Simulation summary

crystal; symmetry; system; functional; result
diamond cubic Si; Fd-3m; Fe(i)-Al(Si) complex, charge +1, spin 2, about Cs symmetry, nucleus: Si with 4 Si at 2.36 to 2.41 Å and 1 Fe at 2.73 Å, 2.73 Å from the atom with the most spin; HSE06; "integrated spin magnetization in the atom's Voronoi volume 0.033 electrons; s-orbital spin population in the atom's PAW sphere 0.003 electrons; p-projected spin magnetization within the atom's PAW sphere 0.015 electrons; integrated d spin density inside the atomic PAW sphere 0.001 electrons"
4H-SiC; P63mc; W on Si's site, 4H polytype, charge -1, spin 3/2, on the hexagonal site of Si, about C3v symmetry, nucleus: W with 4 C at 2.03 to 2.09 Å, part of the defect and with the most spin; r2SCAN on HSE06 geometries; integrated spin magnetization in the atom's Voronoi volume 1.587 electrons
baddeleyite-type HfO2; -; N(O)-F(O) complex, charge -1, spin 1/2, on the O site with 4 Hf at a mean 2.20 Å and the O site with 3 Hf at a mean 2.08 Å, about C1 symmetry, nucleus: F with 3 Hf at 2.17 to 2.29 Å, part of the defect, 2.17 Å from the atom with the most spin; PBEsol on HSE06 geometries; integrated spin magnetization in the atom's Voronoi volume 0.009 electrons